DFT results

Task: estimate the r²SCAN result for a Ga atom (bonded to 4 O; 3.70 Å from the defect) at interstitial H (charge -1; as H on metal; nearest metals Ga at 1.7 Å, Zn at 1.8 Å, Ga at 3.1 Å, In at 3.4 Å and In at 3.5 Å) in amorphous InGaZnO4 of low density (4.75 g/cm³) (remark: not checked against measurements; a learned potential made the glass; usually not the lowest form at this charge; without the cell's charged background, about 0.2 eV higher per unit of positive charge; with the core hole its sign may differ).
Answer: initial-state ΔBE(Ga 1s) vs. the Ga mean in the defect-free film -0.50 eV and Ga 1s binding energy shift in the initial-state approximation, relative to the same atom without the defect -0.20 eV

Task: estimate the r²SCAN result for a Ga atom (bonded to 4 O; 3.39 Å from the defect) at an O vacancy holding one H (charge -1; as H on metal; the missing O was bonded to 3 Ga; nearest metals Ga at 1.4 Å, In at 2.1 Å, Zn at 2.4 Å, Ga at 3.3 Å and Ga at 3.4 Å) in amorphous indium gallium zinc oxide with an atomic ratio of In:Ga:Zn = 1:3:2 (remark: not checked against measurements; a learned potential made the glass; metals trap two of the electrons, and in HSE06 such forms are almost never as stable as charge +1; without the cell's charged background, about 0.2 eV higher per unit of positive charge; with the core hole its sign may differ).
Answer: initial-state ΔBE(Ga 1s) vs. the Ga mean in the defect-free film -0.21 eV and Ga 1s binding energy shift in the initial-state approximation, relative to the same atom without the defect -0.42 eV

Q: What does r²SCAN give for a Ga atom (bonded to 4 O; 3.92 Å from the defect) at an O vacancy (charge +2; the missing O was bonded to 1 Ga and 2 Zn; nearest metals Ga at 1.8 Å, Zn at 2.1 Å, Zn at 2.2 Å, Ga at 3.2 Å and Zn at 3.5 Å) in amorphous Ga-Zn mixed oxide with a molar Ga-to-Zn ratio of 1:1 (remark: not checked against measurements; a learned potential made the glass; without the cell's charged background, about 0.2 eV higher per unit of positive charge; with the core hole its sign may differ)?
A: The initial-state ΔBE(Ga 1s) vs. the Ga mean in the defect-free film is 0.12 eV and the Ga 1s binding energy shift in the initial-state approximation, relative to the same atom without the defect is -0.01 eV.

Task: estimate the r²SCAN result for a Ga atom (neighbours O at 1.80, 1.89 and 1.89 Å; H at 1.60 Å; nearest metal Zn at 3.04 Å; 1.6 Å from the defect) at an O vacancy holding two H (charge +2; as one H on metal and a hydroxyl; the missing O was bonded to 1 Ga and 3 Zn; nearest metals Ga at 1.7 Å, Zn at 2.0 Å, Zn at 2.1 Å, Zn at 2.4 Å and Ga at 3.3 Å) in amorphous In-Ga-Zn oxide (In:Ga:Zn = 1:3:6) (remark: not checked against measurements; a learned potential made the glass; includes a lasting rearrangement of the glass; without the cell's charged background, about 0.2 eV higher per unit of positive charge; with the core hole its sign may differ).
Answer: initial-state ΔBE(Ga 1s) vs. the Ga mean in the defect-free film 0.79 eV and Ga 1s binding energy shift in the initial-state approximation, relative to the same atom without the defect 0.78 eV

Task: estimate the r²SCAN result for a Ga atom (bonded to 5 O; 3.58 Å from the defect) at interstitial H (charge -1; as H on metal; nearest metals Ga at 1.5 Å, Ga at 1.9 Å, Ga at 2.9 Å, Ga at 3.2 Å and Ga at 3.3 Å) in amorphous Ga₂O₃ (remark: not checked against measurements; a learned potential made the glass; usually not the lowest form at this charge; without the cell's charged background, about 0.2 eV higher per unit of positive charge; with the core hole its sign may differ).
Answer: initial-state ΔBE(Ga 1s) vs. the Ga mean in the defect-free film -0.04 eV and Ga 1s binding energy shift in the initial-state approximation, relative to the same atom without the defect -0.07 eV

Task: estimate the r²SCAN result for a Ga atom (bonded to 5 O; to 4 O without the defect; 3.70 Å from the defect) at an O vacancy (charge +2; the missing O was bonded to 2 In and 1 Ga; nearest metals In at 2.1 Å, In at 2.4 Å, Ga at 2.6 Å, Ga at 3.6 Å and In at 3.7 Å) in amorphous In-Ga mixed oxide with a molar In-to-Ga ratio of 1:1 (remark: not checked against measurements; a learned potential made the glass; includes a lasting rearrangement of the glass; without the cell's charged background, about 0.2 eV higher per unit of positive charge; with the core hole its sign may differ).
Answer: initial-state ΔBE(Ga 1s) vs. the Ga mean in the defect-free film 0.26 eV and Ga 1s binding energy shift in the initial-state approximation, relative to the same atom without the defect 0.19 eV

Q: What does r²SCAN give for a Ga atom (bonded to 5 O; 3.89 Å from the defect) at an O vacancy (charge +2; the missing O was bonded to 3 In and 1 Ga; nearest metals Ga at 2.1 Å, In at 2.2 Å, In at 2.6 Å, In at 2.6 Å and Ga at 3.3 Å) in amorphous In-Ga mixed oxide with a molar In-to-Ga ratio of 2:1 (remark: not checked against measurements; a learned potential made the glass; without the cell's charged background, about 0.2 eV higher per unit of positive charge; with the core hole its sign may differ)?
A: The initial-state ΔBE(Ga 1s) vs. the Ga mean in the defect-free film is 0.33 eV and the Ga 1s binding energy shift in the initial-state approximation, relative to the same atom without the defect is 0.01 eV.

Q: What does r²SCAN give for a Ga atom (with a share of the trapped electrons; neighbours O at 1.86, 1.89 and 1.90 Å; nearest metal Zn at 2.66 Å; 1.41 Å from the defect) at an O vacancy (charge 0; the missing O was bonded to 2 Ga and 1 Zn; nearest metals Ga at 1.4 Å, Ga at 1.6 Å, Zn at 1.7 Å, Ga at 3.1 Å and Ga at 3.5 Å) in amorphous indium gallium zinc oxide with an atomic ratio of In:Ga:Zn = 1:1:4 (remark: not checked against measurements; a learned potential made the glass; with the core hole its sign may differ)?
A: The initial-state ΔBE(Ga 1s) vs. the Ga mean in the defect-free film is 0.18 eV and the Ga 1s binding energy shift in the initial-state approximation, relative to the same atom without the defect is 0.45 eV.

Task: estimate the r²SCAN result for a Ga atom (bonded to 5 O; 3.66 Å from the defect) at an O vacancy (charge +2; the missing O was bonded to 3 In; nearest metals In at 2.3 Å, In at 2.4 Å, In at 2.5 Å, In at 2.8 Å and Ga at 3.7 Å) in amorphous In-Ga mixed oxide with a molar In-to-Ga ratio of 3:1 (remark: not checked against measurements; a learned potential made the glass; without the cell's charged background, about 0.2 eV higher per unit of positive charge; with the core hole its sign may differ).
Answer: initial-state ΔBE(Ga 1s) vs. the Ga mean in the defect-free film -0.01 eV and Ga 1s binding energy shift in the initial-state approximation, relative to the same atom without the defect 0.08 eV

Q: What does r²SCAN give for a Ga atom (bonded to 4 O; 3.07 Å from the defect) at interstitial H (charge -1; as H on metal; nearest metals Ga at 1.7 Å, Ga at 2.0 Å, Ga at 2.5 Å, Zn at 2.9 Å and Ga at 3.1 Å) in amorphous Ga-Zn oxide (Ga:Zn = 5:1) (remark: not checked against measurements; a learned potential made the glass; usually not the lowest form at this charge; without the cell's charged background, about 0.2 eV higher per unit of positive charge; with the core hole its sign may differ)?
A: The initial-state ΔBE(Ga 1s) vs. the Ga mean in the defect-free film is 0.08 eV and the Ga 1s binding energy shift in the initial-state approximation, relative to the same atom without the defect is -0.08 eV.

Q: What does r²SCAN give for a Ga atom (bonded to 4 O; 3.92 Å from the defect) at interstitial H (charge -1; as a hydroxyl; nearest metals Ga at 2.3 Å, In at 2.4 Å, Ga at 2.6 Å, Zn at 2.6 Å and In at 2.6 Å) in amorphous indium gallium zinc oxide with an atomic ratio of In:Ga:Zn = 1:2:1 (remark: not checked against measurements; a learned potential made the glass; metals trap two of the electrons, and in HSE06 such forms are almost never as stable as charge +1; includes a lasting rearrangement of the glass; without the cell's charged background, about 0.2 eV higher per unit of positive charge; with the core hole its sign may differ)?
A: The initial-state ΔBE(Ga 1s) vs. the Ga mean in the defect-free film is -0.06 eV and the Ga 1s binding energy shift in the initial-state approximation, relative to the same atom without the defect is 0.05 eV.

Q: What does r²SCAN give for a Ga atom (bonded to 4 O; 3.20 Å from the defect) at interstitial H (charge -1; as H on metal; nearest metals In at 1.8 Å, Ga at 2.6 Å, Zn at 2.7 Å, Zn at 2.7 Å and In at 2.7 Å) in amorphous indium gallium zinc oxide with an atomic ratio of In:Ga:Zn = 2:1:1 (remark: not checked against measurements; a learned potential made the glass; usually not the lowest form at this charge; includes a lasting rearrangement of the glass; without the cell's charged background, about 0.2 eV higher per unit of positive charge; with the core hole its sign may differ)?
A: The initial-state ΔBE(Ga 1s) vs. the Ga mean in the defect-free film is 0.06 eV and the Ga 1s binding energy shift in the initial-state approximation, relative to the same atom without the defect is -0.01 eV.